Computed values

Ba2SrCl6 in P-62m was studied in GW (G0W0@PBE), where its calculated E_gap equals 6.54 eV.